First-principles data

Task: estimate the r2SCAN result for Zr$_{3}$Pd$_{12}$Ag in P4/mmm.
Answer: interband contribution to ε$_{2}$ at 3 eV 17 and interband contribution to ε$_{2}$ at 5 eV 7.9

Q: What does r2SCAN give for Ni$_{6}$CuZn$_{5}$ in Immm?
A: The interband contribution to ε$_{2}$ at 3 eV is 7.7 and the interband contribution to ε$_{2}$ at 5 eV is 7.8.

Task: estimate the r2SCAN result for CaLa$_{2}$Si$_{6}$ in P6/mmm.
Answer: ⟨q$_{Bader}$⟩(Ca) 1.38 e, ⟨q$_{Bader}$⟩(La) 1.39 e and ⟨q$_{Bader}$⟩(Si) -0.69 e

Q: What does r2SCAN+rVV10 give for C$_{10}$H$_{24}$AlNO in P$\bar{1}$?
A: The principal component of the electric field gradient at the nitrogen site is -15.0 ×10²¹ V/m², the EFG asymmetry parameter η at the N site is 0.84, the absolute value of eQV_zz/h at the nitrogen nucleus is 7.40 MHz, the position of the highest-frequency peak in the nitrogen NQR spectrum is 7.09 MHz, the principal component of the electric field gradient at the aluminum site is 6.42 ×10²¹ V/m² and the EFG asymmetry parameter η at the Al site is 0.91.

Task: estimate the r2SCAN+rVV10 result for C$_{7}$H$_{13}$NO$_{8}$ in P2$_{1}$.
Answer: energy above the convex hull 135 meV per atom, energy of cohesion 4.57 eV atom⁻¹ and density 1.63 g/cc

Task: estimate the r2SCAN result for ZrTaNb in I4mm.
Answer: Zr 4d PDOS at E$_{F}$ (states/eV/Zr atom) 1.20, Ta 5d PDOS at E$_{F}$ (states/eV/Ta atom) 1.04 and Nb 4d PDOS at E$_{F}$ (states/eV/Nb atom) 1.05

Q: What does r2SCAN+U+rVV10 give for Tl$_{2}$InCrBr$_{6}$ in P2$_{1}$/c?
A: The principal component of the electric field gradient at the chromium site is 0.43 ×10²¹ V/m², the EFG asymmetry parameter η at the Cr site is 0.22, the absolute value of eQV_zz/h at the chromium nucleus is 1.57 MHz and the position of the highest-frequency peak in the chromium NQR spectrum is 0.790 MHz.

Q: What does r2SCAN+rVV10 shifted to the HSE06 gap give for RbP5 in Pmc21?
A: The zero-frequency electronic refractive index is 2.68, the optical permittivity ε$_{opt}$ is 7.17, the index of refraction n for 589 nm light is 3.12, the double refraction at long wavelengths is 0.315, the optical anisotropy Δn (589 nm) is 0.807 and the direct absorption onset at α = 1 μm⁻¹ is 2.08 eV.

Task: estimate the r2SCAN+rVV10 result for Ba$_{6}$Bi$_{2}$SbAt$_{3}$ in C2/m.
Answer: number of electrons in occupied 5p states per Ba atom 6.0, occupied Ba 5p band centre relative to the VBM -13.38 eV, number of electrons in occupied 6s states per Bi atom 1.8, occupied Bi 6s band centre relative to the VBM -8.93 eV, number of electrons in occupied 6p states per Bi atom 5.0 and occupied Bi 6p band centre relative to the VBM -0.39 eV

Task: estimate the r2SCAN+U result for Mn$_{3}$Ti$_{3}$Sb$_{2}$O$_{16}$ in P1.
Answer: avg. Bader vol. (Mn) 7.6 Å^3, avg. Bader vol. (Ti) 6.9 Å^3, avg. Bader vol. (Sb) 9.1 Å^3 and avg. Bader vol. (O) 13.7 Å^3

Q: What does r2SCAN+rVV10 give for Cs2Y2Bi2S in I4/mmm?
A: The density of states at the Fermi level is 0.28 per eV per atom.

Task: estimate the r2SCAN result for Mg$_{6}$Ga$_{5}$Sn in Cmmm.
Answer: N(E$_{F}$) including spin-orbit coupling 0.33 per eV per atom

Q: What does r2SCAN+rVV10 give for C$_{8}$H$_{10}$KNO$_{6}$S in P$\bar{1}$?
A: The number of electrons in occupied 2p states per N atom is 3.7, the occupied N 2p band centre relative to the VBM is -5.82 eV, the number of electrons in occupied 1s states per H atom is 0.6, the occupied H 1s band centre relative to the VBM is -5.91 eV, the number of electrons in occupied 3p states per S atom is 1.3 and the occupied S 3p band centre relative to the VBM is -6.92 eV.

Task: estimate the r2SCAN result for MgZrCoRh in F$\bar{4}$3m.
Answer: interband contribution to ε$_{2}$ at 0.5 eV 45, interband contribution to ε$_{2}$ at 0.75 eV 29, interband contribution to ε$_{2}$ at 1 eV 20, interband contribution to ε$_{2}$ at 1.25 eV 21, interband contribution to ε$_{2}$ at 1.5 eV 23 and interband contribution to ε$_{2}$ at 2 eV 22

Q: What does r2SCAN+rVV10 give for Cs3Nb2S11 in P21/c?
A: The conduction-band density-of-states effective mass is 7.2 m0, the electron effective density of states (Nc) at 300 K is 4.9e+20 cm⁻³, the ΔE to next CB is 0.00 eV, the m$_{h}$* is 7.3 m0, the m*$_{DOS}$,h is 4.8 m0 and the effective valence band density of states (300 K) is 2.7e+20 cm⁻³.

Task: estimate the r2SCAN result for Pt9ZnSb2 in P4/mmm.
Answer: Pt 5d PDOS at E$_{F}$ (states/eV/Pt atom) 0.46, Zn 3d PDOS at E$_{F}$ (states/eV/Zn atom) 0.001, Sb 5s PDOS at E$_{F}$ (states/eV/Sb atom) 0.007 and Sb 5p PDOS at E$_{F}$ (states/eV/Sb atom) 0.13

Q: What does r2SCAN give for B₂CaIrRu in I-4m2, no. 119?
A: The density of states at the Fermi level is 0.29 per eV per atom.

Q: What does r2SCAN give for HfTi3Mn2 in P4/mmm?
A: The absolute value of eQV_zz/h at the manganese nucleus is 2.98 MHz and the position of the highest-frequency peak in the manganese NQR spectrum is 0.894 MHz.

Task: estimate the r2SCAN result for AcRh$_{3}$Sn$_{2}$ in P6/mmm.
Answer: number of electrons in occupied 5s states per Sn atom 1.2, band center ε_5s − E$_{F}$ of occupied Sn states -8.35 eV, number of electrons in occupied 5p states per Sn atom 2.6 and band center ε_5p − E$_{F}$ of occupied Sn states -3.65 eV

Q: What does r2SCAN give for Zr$_{2}$IrCu in P2$_{1}$/m?
A: The principal component of the electric field gradient at the copper site is 3.81 ×10²¹ V/m², the EFG asymmetry parameter η at the Cu site is 0.63, the absolute value of eQV_zz/h at the copper nucleus is 20.3 MHz and the position of the highest-frequency peak in the copper NQR spectrum is 10.8 MHz.

Task: estimate the r2SCAN+U+rVV10 result for MnIBr$_{2}$ in Cm.
Answer: ⟨q$_{Bader}$⟩(Mn) 1.33 e, ⟨q$_{Bader}$⟩(I) -0.24 e and ⟨q$_{Bader}$⟩(Br) -0.55 e

Task: estimate the r2SCAN result for DyAl3C3 in P63/mmc.
Answer: average volume per atom 12.5 Å3/atom

Q: What does r2SCAN give for SrMg$_{2}$PtAu in I4mm?
A: The C$_{11}$ is 89.0 GPa, the C$_{12}$ is 44.9 GPa, the C$_{13}$ is 54.5 GPa, the C$_{33}$ is 107 GPa, the C$_{44}$ is 23.2 GPa and the C$_{66}$ is 30.8 GPa.

Q: What does r2SCAN give for YIrCu in Imma?
A: The average volume per atom is 17.0 Å3/atom.